Simulation summary

When a neutral Se-on-W antisite defect (Se$_{W}$) (site 2 of 3) in TaW$_{3}$S$_{2}$Se$_{6}$ (space group Pm, No. 6) (pure-element reservoirs, 24-atom supercell) is calculated with DFT-r2SCAN (remark: doubtful: it includes the strain energy of another functional's geometry), the formation energy is 4.0 eV.
We ran DFT-PBEsol on Si substituting for As in Ta4AuC2As (space group P-6m2) (1 in 4) and found that its ΔE$_{sub}$ is 0.3 eV.
We ran PET-OMat-S (machine-learned potential) on Ta$_{2}$VSi$_{2}$ (tantalum vanadium silicide) (space group P4/mbm, No. 127) and found that its volume is 15 Å3/atom.
When a substitutional Bi impurity at the Y site (Bi$_{Y}$) (8-fold site) in Y$_{5}$Ge$_{3}$ (yttrium germanide) (space group P6$_{3}$/mcm, No. 193) (1 in every 20 substituted) is calculated with DFT-HSE06, the average DOS within approximately ±0.4 eV of the Fermi level is 0.430 states/eV per atom.
We ran MACE-MPA-0 (machine-learned potential) on the Ti-Ta-Nb-Mo compound TiTaNbMo$_{5}$ (space group Immm, No. 71) and found that its E$_{mix}$ (ref. TiTa$_{2}$Mo$_{5}$ and TiNb$_{2}$Mo$_{5}$, both I4/mmm) is 0.563 meV atom⁻¹.
We ran SCAN on a substitutional Te impurity at the Se site (Te$_{Se}$) (next to 3 Bi) in Ba$_{2}$Bi$_{2}$Se$_{5}$ (barium bismuth selenide) (space group P$\bar{3}$m1, No. 164) (1 in every 20 substituted) (remark: doubtful: it includes the strain energy of another functional's geometry) and found that its ΔE$_{sub}$ is 0.1 eV.
We ran r2SCAN-L on a substitutional I impurity at the Te site (I$_{Te}$) (site 2 of 2) in Sc$_{4}$GeTe$_{3}$ (space group Cmmm, No. 65) (1 in every 12 substituted) and found that its average DOS within approximately ±0.4 eV of the Fermi level is 0.561 states/eV per atom.
We ran DFT-PBEsol on the (11$\bar{2}$0) facet of barium hexafluorosilicate (space group R$\bar{3}$m, No. 166) (film thickness 14.4 Å) and found that its E$_{vac}$ − E$_{VBM}$ is 8.8 eV.
When a substitutional As impurity at the Sb site (As$_{Sb}$) in Zr$_{6}$IrSb$_{2}$ (zirconium iridium antimonide) (space group P$\bar{6}$2m, No. 189) (16.7% As doping) is calculated with DFT-PBEsol, the average DOS within approximately ±0.4 eV of the Fermi level is 0.786 states/eV per atom.
We ran PET-OMat-S (machine-learned potential) on the Rh-Pd compound RhPd$_{4}$ (space group R$\bar{3}$m, No. 166) and found that its volume is 15 Å3/atom.
When a neutral Sn interstitial in Mg3ZnSn2O8 (space group Imm2) (28-atom cell) is calculated with CAM-B3LYP, the calculated largest energy gap near the Fermi level is 4.787 eV and the calculated gap between the highest occupied and lowest unoccupied levels is 4.787 eV.
When TiSn2PtSe8 (space group P3m1) is calculated with B3LYP, the calculated largest energy gap near the Fermi level is 0.761 eV and the calculated gap between the highest occupied and lowest unoccupied levels is 0.761 eV.
We ran EAM (force field) on the Co-Ni-Cu-Al compound CoNiCuAl (space group F$\bar{4}$3m, No. 216) and found that its volume is 12 Å3/atom.
When the Au-In-Sn compound Au$_{4}$InSn$_{2}$ (space group Pbam, No. 55) is calculated with MS-PBEl, the average DOS within approximately ±0.4 eV of the Fermi level is 0.343 states/eV per atom.
When the (110) facet of Co$_{2}$AlSi (cobalt aluminum silicide) (space group P4/mmm, No. 123) (film thickness 11.4 Å) is calculated with SCAN+rVV10, the average DOS within approximately ±0.2 eV of the Fermi level is 0.585 states/eV per atom.
We ran HISS on the (0001) facet of V-Pd compound VPd$_{3}$ (space group P6$_{3}$/mmc, No. 194) (film thickness 6.6 Å) and found that its calculated E$_{gap}$ is 0.0 eV.